When the (011) surface plane of triclinic As1 Au2 Cu1 O4 (No. 1) is calculated with DFT (r2SCAN), the surface energy γ is 0.43 J/m^2.
We ran r2SCAN+rVV10 on the (51-1) surface plane of monoclinic Br4 Cd1 Sn1 (No. 12) (remark: perhaps lowered by a distortion) and found that its surface energy γ is 0.19 J/m^2.
We ran r2SCAN+rVV10 on the (0001) surface of Sc3InN2 (P63/mmc) and found that its surface energy γ is 1.85 J/m^2.
We ran DFT (r2SCAN) on the (0001) surface plane of trigonal Mg2 P2 Zn1 (No. 156) and found that its surface energy γ is 0.71 J/m^2.
We ran DFT (r2SCAN) on the (101) surface plane of tetragonal Ag1 Li2 Sn2 (No. 141) and found that its surface energy γ is 0.68 J/m^2.
We ran r2SCAN+rVV10 on the (100) surface of InGa2N3 (Cmc21) and found that its surface energy γ is 1.97 J/m^2.
We ran DFT-LDA on the (10-11) surface plane of hexagonal Hf3 In1 N2 (No. 194) and found that its surface energy γ is 1.97 J/m^2.
When the (21-1) surface of Zr5N2 (C2/c) is calculated with DFT (r2SCAN), the surface energy γ is 2.05 J/m^2.
When the (001) surface plane of monoclinic La7 O24 Sc8 Y1 (No. 8) is calculated with DFT (r2SCAN), the surface energy γ is 1.27 J/m^2.
We ran DFT (r2SCAN) on the (100) surface plane of orthorhombic Ge3 Si3 V10 (No. 42) and found that its surface energy γ is 2.03 J/m^2.
We ran DFT (r2SCAN) on the (210) surface plane of orthorhombic Pd4 Si2 Y1 (No. 62) and found that its surface energy γ is 1.39 J/m^2.
When the (001) surface plane of cubic SrTiO3 (No. 221) is calculated with r2SCAN+rVV10, the surface energy γ is 1.46 J/m^2.
We ran DFT (r2SCAN) on the (310) surface plane of monoclinic Cu13 Ge2 (No. 12) and found that its surface energy γ is 1.39 J/m^2.
We ran DFT (r2SCAN) on the (211) surface plane of cubic Ga16 Ir7 Zr6 (No. 225) and found that its surface energy γ is 1.58 J/m^2.
When the (210) surface of rutile SnO2 (P42/mnm) is calculated with DFT (r2SCAN), the surface energy γ is 1.61 J/m^2.
When the (221) surface of B2 IrAl (Pm-3m) is calculated with r2SCAN+rVV10, the surface energy γ is 2.74 J/m^2.